Computed values

At the PET-OMAD-S (machine-learned potential) level, BaSiTe3 in No. 2 shows a mean atomic volume of 34.9 Å³ per atom.